Simulation summary

Compound	Space group	Theory	Formation enthalpy [eV/atom]
MgCdAs₂O₇	No. 5	DFT (PBEsol)	-1.6